With HSE06+D3(BJ), we obtain for AgAuP2O4 (Pm) a calculated band-gap energy of 0.90 eV.
Calculations on SrGe2O5 (P-1) with DFT (PBEsol) yield a formation energy from the elements of -2.18 eV per atom.
Calculations on a (100) film of Fr2SnI4 (about 9 Å thick (on the ordered crystal's own axes), with Cl for the outermost I) with DFT (PBEsol) yield a CBM depth below vacuum of 3.19 eV.
Calculations on RbNiBr3 (P6_3/mmc) with DFT (r2SCAN) (remark: not the ground state) yield a largest atomic spin magnetic moment of 1.545 μ_B.
Calculations on the neutral point defect Sc_Hf in ScHfN2 (P6_3/mmc) (32-atom cell, from the pure elements) with PET-MAD-S 1.6 (machine-learned potential) yield a formation energy of -0.43 eV.
With DFT (r2SCAN), we obtain for the point defect Cr_Al in NiAs-type AlP (P6_3/mmc) (1 in 18) an a-axis lattice constant of 3.597 Å, a cell length c of 5.687 Å, an average distance from the impurity site to the 6 nearest atoms of 2.505 Å and a relative change in volume per atom of -0.357 %.
With DFT (PBEsol), we obtain for the point defect N_O in RbGdO2 (R-3m) (1 in 14) (remark: doubtful) an a-axis lattice constant of 3.526 Å, a cell length c of 19.36 Å, an average distance from the impurity site to the 3 nearest atoms of 2.376 Å and a relative change in volume per atom of 0.479 %.
With DFT (r2SCAN), we obtain for Na2ScSbTe4 (P2/m) an a-axis lattice constant of 7.549 Å, a cell parameter along the b axis of 4.317 Å and a cell length c of 7.877 Å.